DFT results

## Cr2CsO8Pd (P-3)
r2SCAN results
V_zz at the Cs nucleus: 4.56 ×10²¹ V/m²
asymmetry parameter η of the Cs EFG tensor: 0.04
unsigned quadrupole coupling constant (QCC) of Cs: 0.378 MHz
max. NQR freq. (Cs): 0.081 MHz
V_zz at the Cr nucleus: 0.93 ×10²¹ V/m²
asymmetry parameter η of the Cr EFG tensor: 0.20

## C17H19ClN2S (Pc)
r2SCAN+rVV10 results
V_zz at the S nucleus: -22.5 ×10²¹ V/m²
asymmetry parameter η of the S EFG tensor: 0.83
unsigned quadrupole coupling constant (QCC) of S: 37.8 MHz
max. NQR freq. (S): 20.9 MHz
V_zz at the Cl nucleus: -2.98 ×10²¹ V/m²
asymmetry parameter η of the Cl EFG tensor: 0.80

## Co2GaNb2 (P4/mbm)
r2SCAN results
V_zz at the Nb nucleus: 9.27 ×10²¹ V/m²
asymmetry parameter η of the Nb EFG tensor: 0.03
unsigned quadrupole coupling constant (QCC) of Nb: 71.7 MHz
max. NQR freq. (Nb): 12.0 MHz
V_zz at the Co nucleus: 6.54 ×10²¹ V/m²
asymmetry parameter η of the Co EFG tensor: 0.33

## ScTi3Zn4 (P4/mmm)
r2SCAN results
V_zz at the Sc nucleus: -0.31 ×10²¹ V/m²
asymmetry parameter η of the Sc EFG tensor: 0.04
unsigned quadrupole coupling constant (QCC) of Sc: 1.65 MHz
max. NQR freq. (Sc): 0.353 MHz
V_zz at the Zn nucleus: -0.94 ×10²¹ V/m²
asymmetry parameter η of the Zn EFG tensor: 0.10

## TlZr (P4/mmm)
r2SCAN results
V_zz at the Zr nucleus: 5.28 ×10²¹ V/m²
asymmetry parameter η of the Zr EFG tensor: 0.00
unsigned quadrupole coupling constant (QCC) of Zr: 22.5 MHz
max. NQR freq. (Zr): 6.74 MHz
V_zz at the Tl nucleus: -36.8 ×10²¹ V/m²
asymmetry parameter η of the Tl EFG tensor: 0.00

## MnFe5Rh6 (Cmmm)
r2SCAN results
V_zz at the Mn nucleus: -0.11 ×10²¹ V/m²
asymmetry parameter η of the Mn EFG tensor: 0.35
unsigned quadrupole coupling constant (QCC) of Mn: 0.863 MHz
max. NQR freq. (Mn): 0.253 MHz

## GdZn2 (Imma)
r2SCAN results
V_zz at the Gd nucleus: -5.59 ×10²¹ V/m²
asymmetry parameter η of the Gd EFG tensor: 0.48
unsigned quadrupole coupling constant (QCC) of Gd: 172 MHz
max. NQR freq. (Gd): 89.1 MHz
V_zz at the Zn nucleus: 4.81 ×10²¹ V/m²
asymmetry parameter η of the Zn EFG tensor: 0.13

## CrO4P (Pnma)
r2SCAN+U results
V_zz at the Cr nucleus: -7.45 ×10²¹ V/m²
asymmetry parameter η of the Cr EFG tensor: 0.74
unsigned quadrupole coupling constant (QCC) of Cr: 27.0 MHz
max. NQR freq. (Cr): 14.7 MHz
V_zz at the P nucleus: -1.88 ×10²¹ V/m²
asymmetry parameter η of the P EFG tensor: 0.68